Computed values

orthorhombic Pt3Zn2Ga [Cmmm, orthorhombic] | r2SCAN | reflectance (450 nm): 44 % | reflectance (550 nm): 50 % | reflectance (633 nm): 58 % | reflectance (650 nm): 59 %